Compound	System	Method	Remark	Result
aqueous reaction HF + H4F2N2Si2 (SMILES F[Si]1(F)N[SiH2]N1) → SiF3(NHSiH2NH2)	1 molar in pure water, molecules treated as undissociated, explicit solvent omitted	ωB97M-V/SMD//B3LYP-D4	checked against only a few measurements; the continuum hydrates HF too weakly	Gibbs energy of reaction at 25 °C -123.0 kJ/mol; electronic energy of reaction -158.9 kJ/mol
aqueous reaction with reactants S(O)2(OH)(OOH) and SiH2(OH)(GeH3) and products H2SO4 and SiH2(OH)(OGeH3)	1 molar in pure water, molecules treated as undissociated, explicit solvent omitted	r2SCAN-D4/SMD//B3LYP-D4	checked against only a few measurements	Gibbs energy of reaction at 25 °C -465.8 kJ/mol
aqueous reaction C2H8O2Si2 (SMILES C[Si]1(C)O[SiH2]O1) + HF → SiF(CH3)2(OSiH2OH)	1 molar in pure water, molecules treated as undissociated, explicit solvent omitted	ωB97M-V/SMD//B3LYP-D4	checked against only a few measurements; the continuum hydrates HF too weakly	Gibbs energy of reaction at 25 °C -118.5 kJ/mol; electronic energy of reaction -152.6 kJ/mol
aqueous reaction with reactants Si(OH)(CH3)(OSiH3)2 and H2O2 and products Si(OH)(OCH3)(OSiH3)2 and H2O	1 molar in pure water, molecules treated as undissociated, explicit solvent omitted	LC-ωPBE-D3(BJ)/SMD//B3LYP-D4	checked against only a few measurements	Gibbs energy of reaction at 25 °C -321.4 kJ/mol